Calculated properties

We ran MACE-MPA-0 (machine-learned potential) on Co5Ni6Al (space group Immm) and found that its lowest optical phonon at the zone centre (negative if imaginary) is 129.4 cm⁻¹.
We ran GGA-PBEsol on Mg3Pt4Ga (space group P4/mmm, tetragonal) and found that its lowest optical phonon at the zone centre (negative if imaginary) is 50.04 cm⁻¹.
When CdSc4Ir2 (space group R-3m, rhombohedral) is calculated with MACE-MPA-0 (machine-learned potential), the lowest optical phonon at the zone centre (negative if imaginary) is 71.27 cm⁻¹.
We ran GGA-PBEsol on CaYSe2 (space group P4/mmm, tetragonal) and found that its lowest optical phonon at the zone centre (negative if imaginary) is 84.15 cm⁻¹.
When CaCoGe (space group P4/nmm, tetragonal) is calculated with HSE, the lowest optical phonon at the zone centre (negative if imaginary) is 143.8 cm⁻¹.
When In2BiTe (space group P4/mmm) is calculated with HSE, the lowest optical phonon at the zone centre (negative if imaginary) is 11.09 cm⁻¹.
When C5H8BrIN2OTe (space group P-1, triclinic) is calculated with rVV10, the lowest optical phonon at the zone centre (negative if imaginary) is 32.09 cm⁻¹.
We ran MACE-MPA-0 (machine-learned potential) on La2TaNbN4O2 (space group Pm, monoclinic) and found that its lowest optical phonon at the zone centre (negative if imaginary) is 70.92 cm⁻¹.
We ran PET-MAD-S 1.6 (machine-learned potential) on Y3RuPb3Ge2 (space group P-62m, hexagonal) and found that its lowest optical phonon at the zone centre (negative if imaginary) is 69.91 cm⁻¹.
When Li2CuCl3 (space group I4/mmm, tetragonal) is calculated with MACE-MPA-0 (machine-learned potential), the lowest optical phonon at the zone centre (negative if imaginary) is 33.50 cm⁻¹.
When CsNbO3 (space group R3m) is calculated with vdW-DF-cx, the lowest optical phonon at the zone centre (negative if imaginary) is 156.0 cm⁻¹.
When La4NiPdSn8 (space group Cm, monoclinic) is calculated with MACE-MPA-0 (machine-learned potential), the lowest optical phonon at the zone centre (negative if imaginary) is 31.17 cm⁻¹.